Calculated properties

Within LDA, a neutral Cr vacancy in CrTi$_{3}$N$_{4}$ [P4/mmm] (relative to the pure elements, supercell of 32 atoms) (remark: doubtful: it includes the strain energy of another functional's geometry) is found to have a formation energy of 0.83 eV.
Within r2SCAN+rVV10, a Mn-for-Cu substitution in chalcostibite copper antimony disulphide [Pnma] (substituted fraction x = 1/8) (remark: doubtful: the moment doesn't fit the electron count, so bands are partly filled on this k-mesh) is found to have a net spin magnetic moment per cell of 4.986 μB and a highest spin magnetic moment among all atomic sites of 4.083 μB.
Within LDA, rutile chromium(IV) oxide (100) [P4$_{2}$/mnm] (film 4.4 angstroms in thickness) (remark: doubtful: it includes the strain energy of another functional's geometry) is found to have a γ$_{surf}$ of 1.45 J/m2.
GaTh$_{2}$ (100) [I4/mcm] (film 11.2 angstroms in thickness) was studied in r²SCAN, where its γ$_{surf}$ equals 1.54 J/m2.
Within PBEsol, neutral antisite Se on the Te sublattice (6-fold site) in Sb$_{4}$Se$_{3}$Te$_{3}$ [P$\bar{1}$] (relative to the pure elements, supercell of 30 atoms) is found to have a formation energy of -0.32 eV.
A neutral Sb vacancy in PtLaSb [F$\bar{4}$3m] (24 atoms/cell) was studied in PBEsol (remark: doubtful), where its net spin magnetic moment per cell equals 0.391 μB and its highest spin magnetic moment among all atomic sites equals 0.013 μB.
Within PBE, an Ag-for-Ni substitution in Ni$_{3}$CoSi$_{8}$ [Pm$\bar{3}$m] (substituted fraction x = 1/6) is found to have a substitution energy of 3.46 eV.
MoPBr [P6$_{3}$mc] was studied in MACE-MPA-0 (machine-learned potential) (remark: doubtful: it includes the strain energy of another functional's geometry), where its formation energy equals -0.10 eV/atom.
Within PBE, the (100) surface of SiGeN2O [P21] (19.3 Å film) is found to have a mean nearest-neighbour distance of 1.708 Å, a film thickness (nucleus to nucleus) of 17.89 Å and a shortest interatomic distance of 1.623 Å.
Within PBE, Ge$_{3}$Sn [P$\bar{4}$m2] is found to have a unit-cell parameter a of 4.231 Å and a c-axis lattice parameter of 6.008 Å.
Within revTPSS, rocksalt zirconium(III) nitride is found to have a D(E) averaged from about 0.4 eV below to about 0.4 eV above E$_{F}$ of 0.308 states/eV per atom.
Within PET-MAD-S 1.6 (machine-learned potential), Ta$_{2}$CN (100) [Imm2] (film 6.0 angstroms in thickness) is found to have a γ$_{surf}$ of 3.27 J/m2.
Within PET-OMAD-S (machine-learned potential), CsKPtCl3Br3 [R3m] is found to have an atomic volume of 29.9 Å3/atom.
CrAgSeTe [Cm] was studied in PBEsol, where its atomic volume equals 23.0 Å3/atom.
Within LDA, a N-for-O substitution in calcite-type indium(III) borate (substituted fraction x = 1/24) is found to have a net spin magnetic moment per cell of 1 μB and a highest spin magnetic moment among all atomic sites of 0.877 μB.
NiFe$_{2}$ (10$\bar{1}$0) [P$\bar{3}$m1] (film 10.5 angstroms in thickness) was studied in PBEsol, where its D(E) averaged from about 0.2 eV below to about 0.2 eV above E$_{F}$ equals 1.116 states/eV per atom, its near-E$_{F}$ spin polarization equals -64.81 % and its highest spin magnetic moment among all atomic sites equals 2.853 μB.
Within PBEsol, Pt$_{4}$ZnLa [Cmmm] is found to have an atomic volume of 17.9 Å3/atom.
Within PBEsol, a neutral S vacancy in 2H-tantalum disulphide [P6$_{3}$/mmc] (24 atoms/cell) (remark: doubtful) is found to have a D(E) averaged from about 0.4 eV below to about 0.4 eV above E$_{F}$ of 0.488 states/eV per atom.
Within PBEsol, a P-for-S substitution (site 3 of 6) in HgCd$_{2}$S$_{3}$ [P3m1] (substituted fraction x = 1/18) is found to have a substitution energy of 1.98 eV.
Within optB88-vdW, Nb substituting for Mo in TaMoS4 [P-6m2] (1 in 4) (remark: doubtful) is found to have a D(E) averaged from about 0.4 eV below to about 0.4 eV above E$_{F}$ of 0.458 states/eV per atom.
A Si-for-Ga substitution (site 3 of 4) in Ga$_{6}$P$_{5}$As [R3] (substituted fraction x = 1/12) was studied in PBEsol, where its computed max. energy gap near E$_{F}$ equals 0.817 eV and its computed HOMO-LUMO gap equals 0.000 eV.
InAl$_{3}$Hg$_{2}$Se$_{8}$ [C2] was studied in PBE+D3 (remark: doubtful: it includes the strain energy of another functional's geometry), where its mixing energy relative to HgIn$_{2}$Se$_{4}$ and HgAl$_{2}$Se$_{4}$ in the I$\bar{4}$ structure equals 0.892 meV/atom.
Within PET-OMat-S+D3(BJ) (machine-learned potential), β-gallium sesquioxide (100) [C2/m] (film 6.1 angstroms in thickness) is found to have a γ$_{surf}$ of 0.68 J/m2.
Within PBE+D3(BJ), Mo$_{3}$Se$_{2}$S$_{4}$ [P1] is found to have an average bond length from S to its 3 closest atoms of 2.398 Å.